crystal	symmetry	method	result
Ba2MgZn4In3	P-4m2	r²SCAN	mean Bader effective charge QB of Ba 1.22 e; mean Bader effective charge QB of Mg 1.29 e; mean Bader effective charge QB of Zn -0.59 e; mean Bader effective charge QB of In -0.45 e
Hf2MoNi	#225	r²SCAN	mean Bader effective charge QB of Hf 1.23 e; mean Bader effective charge QB of Mo -1.30 e; mean Bader effective charge QB of Ni -1.16 e
Ca5In3	#189	r²SCAN	mean Bader effective charge QB of Ca 1.23 e; mean Bader effective charge QB of In -2.06 e
RhIrPt2	#99	r²SCAN	mean Bader effective charge QB of Rh 0.18 e; mean Bader effective charge QB of Ir 0.05 e; mean Bader effective charge QB of Pt -0.12 e
Hg2WBr8	#2	r2SCAN+rVV10	mean Bader effective charge QB of Hg 0.64 e; mean Bader effective charge QB of W 1.80 e; mean Bader effective charge QB of Br -0.38 e
Y2AgGa3	P63/mmc	r²SCAN	mean Bader effective charge QB of Y 1.64 e; mean Bader effective charge QB of Ag -1.03 e; mean Bader effective charge QB of Ga -0.75 e
Y4GeSe2	#63	r2SCAN+rVV10	mean Bader effective charge QB of Y 1.47 e; mean Bader effective charge QB of Ge -2.36 e; mean Bader effective charge QB of Se -1.76 e
LaFeRuP2	#119	r²SCAN	mean Bader effective charge QB of La 1.56 e; mean Bader effective charge QB of Fe 0.27 e; mean Bader effective charge QB of Ru -0.26 e; mean Bader effective charge QB of P -0.78 e
C12H18AgN5O3S	#31	r2SCAN+rVV10	mean Bader effective charge QB of Ag 0.60 e; mean Bader effective charge QB of C 0.32 e; mean Bader effective charge QB of O -1.42 e; mean Bader effective charge QB of N -1.11 e; mean Bader effective charge QB of H 0.11 e; mean Bader effective charge QB of S 3.34 e
Sr3Ti2VO9	C2/m	r2SCAN+U	mean Bader effective charge QB of Sr 1.63 e; mean Bader effective charge QB of Ti 2.37 e; mean Bader effective charge QB of V 2.23 e; mean Bader effective charge QB of O -1.32 e
Y2RuPd3Si4	P-4m2	r²SCAN	mean Bader effective charge QB of Y 1.77 e; mean Bader effective charge QB of Ru -0.93 e; mean Bader effective charge QB of Pd -0.87 e; mean Bader effective charge QB of Si 0.00 e
Ba2LaGaTe5	#2	r2SCAN+rVV10	mean Bader effective charge QB of Ba 1.43 e; mean Bader effective charge QB of La 1.73 e; mean Bader effective charge QB of Ga 0.65 e; mean Bader effective charge QB of Te -1.05 e